DFT results

We ran SevenNet-l3i5 (machine-learned potential) on FeMoB2 in Pmc21 (+2% biaxial strain parallel to (100)) and found that its E_strain is 9.755 meV per atom and its ⟨σ∥⟩ (tension positive) is 8.224 GPa.

We ran SevenNet-l3i5 (machine-learned potential) on MnFeNi2 in Pmmm (-2.4% biaxial strain in the (001) plane) and found that its E_strain is 12.54 meV per atom and its ⟨σ∥⟩ (tension positive) is -7.543 GPa.

We ran PBE+D3(BJ) on In6Ga2Se5S3 in P3m1 (+3% uniaxial strain along [1-100], other dimensions held) and found that its E_strain is 5.113 meV per atom and its uniaxial tensile stress (negative in compression) is 2.052 GPa.

We ran revPBE+D3 on GaSBr in Pmmn (ε_[010] = -1.2%, uniaxial) and found that its E_strain is 0.661 meV per atom and its uniaxial tensile stress (negative in compression) is -0.748 GPa.

We ran SevenNet-l3i5 (machine-learned potential) on tetragonal BaTiO3 in P4mm (+1% uniaxial strain along [100]) and found that its E_strain is 0.729 meV per atom and its uniaxial tensile stress (negative in compression) is 1.732 GPa.

When ordered In0.5Ga0.5P in P3m1 (ε = -3% along [1-100], all other strain components zero) is calculated with PET-MAD-S 1.6 (machine-learned potential), the E_strain is 8.685 meV per atom and the uniaxial tensile stress (negative in compression) is -4.099 GPa.

When Mg2Pb in Fm-3m (+0.75% biaxial strain in the (001) plane) is calculated with DFT (PBEsol), the E_strain is 0.799 meV per atom and the ⟨σ∥⟩ (tension positive) is 0.552 GPa.

We ran r2SCAN+D3(BJ) on HgCl in I4/mmm (-2% biaxial strain parallel to (100)) and found that its E_strain is 2.498 meV per atom and its ⟨σ∥⟩ (tension positive) is -0.741 GPa.

We ran PET-MAD-S 1.6 (machine-learned potential) on CuRb3O2 in P21/c (+2.25% shear deformation between [100] and [010]) and found that its E_strain is 0.449 meV per atom and its shearing stress is 0.273 GPa.

When a free-standing 2D crystal of Bi3SbTe6 (under an in-plane biaxial strain of +3.2%) is calculated with DFT (r2SCAN), the E_strain is 14.79 meV per atom and the average in-plane stress (tensile positive) is 2.100 N/m.

We ran PET-OMat-S (machine-learned potential) on CoIr in R-3m (ε = +3.6% along [11-20], all other strain components zero) and found that its E_strain is 20.97 meV per atom and its uniaxial tensile stress (negative in compression) is 13.83 GPa.

We ran Stillinger-Weber (force field) on a free-standing 2D crystal of WS2 (under an in-plane biaxial strain of +1.6%) and found that its E_strain is 6.785 meV per atom and its average in-plane stress (tensile positive) is 2.321 N/m.

When Cu2CdSnTe4 in I-42m (+2.4% biaxial strain in the (001) plane) is calculated with DFT (r2SCAN), the E_strain is 5.463 meV per atom and the ⟨σ∥⟩ (tension positive) is 1.270 GPa.

When ordered Al0.75In0.25N in I4/mmm (ε_[001] = +2.4%, uniaxial) is calculated with DFT (PBEsol), the E_strain is 4.926 meV per atom and the uniaxial tensile stress (negative in compression) is 6.782 GPa.

When InCsCl2 in Cmcm (+4.5% shear deformation between [100] and [001]) is calculated with DFT (PBE), the E_strain is 0.285 meV per atom and the shearing stress is 0.053 GPa.

When Al4In2AsPSb4 in P3m1 (+3.38% shear deformation between [1-100] and [11-20]) is calculated with DFT (r2SCAN) (remark: doubtful: it includes the strain energy of another functional's geometry), the E_strain is 2.888 meV per atom.

When Sn2Si3CGe4 in R3m (+3% biaxial strain parallel to (0001), zero out-of-plane strain) is calculated with GFN1-xTB (tight binding), the E_strain is 21.95 meV per atom and the ⟨σ∥⟩ (tension positive) is 4.925 GPa.

When GeSi3 in P3m1 (-1.6% uniaxial strain along [0001]) is calculated with Tersoff (force field), the E_strain is 2.767 meV per atom and the uniaxial tensile stress (negative in compression) is -2.682 GPa.

We ran PET-OMat-S (machine-learned potential) on Zn2HgCd3S6 in Cm (ε = +2.4% along [100], all other strain components zero) and found that its E_strain is 3.904 meV per atom and its uniaxial tensile stress (negative in compression) is 2.118 GPa.

When Sn4C3Ge in R3m (+2.4% biaxial strain in the (0001) plane, other dimensions held) is calculated with DFT-LDA (remark: doubtful), the E_strain is 13.71 meV per atom.

We ran DFT-LDA on ordered Al0.25Ga0.75N in Cm (+4.5% shear deformation between [001] and [010]) and found that its E_strain is 7.977 meV per atom and its shearing stress is 5.213 GPa.

We ran PET-OMat-S (machine-learned potential) on CaCl2-type CaBr2 (ε_[010] = -1%, uniaxial) and found that its E_strain is 0.162 meV per atom and its uniaxial tensile stress (negative in compression) is -0.206 GPa.

When Ca3MgF8 in Cmmm (-1% biaxial strain in the (010) plane) is calculated with DFT (PBE), the E_strain is 2.023 meV per atom and the ⟨σ∥⟩ (tension positive) is -1.956 GPa.

When Ti3SrBa2O9 in Amm2 (ε_[100] = -2.25%, uniaxial) is calculated with rigid-ion Morse (force field) (remark: doubtful), the E_strain is 3.050 meV per atom and the uniaxial tensile stress (negative in compression) is -3.534 GPa.

When Pd8PI in P-4 (ε_[110] = -2%, uniaxial) is calculated with PET-MAD-S 1.6 (machine-learned potential), the E_strain is 2.428 meV per atom and the uniaxial tensile stress (negative in compression) is -2.335 GPa.

We ran PET-OMAD-S (machine-learned potential) on Ni6BSi2 in P-62m (-0.8% biaxial strain parallel to (10-10)) and found that its E_strain is 1.195 meV per atom and its ⟨σ∥⟩ (tension positive) is -2.391 GPa.

When Ba2TiSnO6 in P4/mmm (+1.2% biaxial strain in the (001) plane) is calculated with PET-MAD-S 1.6 (machine-learned potential), the E_strain is 3.865 meV per atom and the ⟨σ∥⟩ (tension positive) is 3.751 GPa.

When NbHfPb2O6 in P4/mmm (ε_[001] = +0.5%, uniaxial) is calculated with MACE-MPA-0 (machine-learned potential), the E_strain is 0.240 meV per atom and the uniaxial tensile stress (negative in compression) is 1.091 GPa.

We ran DFT-LDA on Ru2Ge3 in P-4c2 (+1.5% biaxial strain parallel to (001), zero out-of-plane strain) and found that its E_strain is 9.087 meV per atom and its ⟨σ∥⟩ (tension positive) is 6.591 GPa.

When Ga3InPAs3 in Pm (ε_[010] = -1.5%, uniaxial) is calculated with DFT (PBEsol), the E_strain is 1.825 meV per atom and the uniaxial tensile stress (negative in compression) is -1.599 GPa.

When a sheet of GaS (-1.2% biaxial strain in its plane) is calculated with DFT (PBE), the E_strain is 2.945 meV per atom and the average in-plane stress (tensile positive) is -1.315 N/m.

When ordered Sn0.3125Ge0.0625Si0.625 in P2 (+2% biaxial strain parallel to (100), zero out-of-plane strain) is calculated with GFN1-xTB (tight binding), the E_strain is 9.088 meV per atom and the ⟨σ∥⟩ (tension positive) is 2.882 GPa.